Calculated properties

Task: estimate the PBEsol result for Sn2Ge6Se6TeS (Imm2) (remark: doubtful: the cell and its end members may not have kept one structure).
Answer: ΔE_mix vs. Amm2 SnGe3Se3Te and Amm2 SnGe3Se3S 6.604 meV atom⁻¹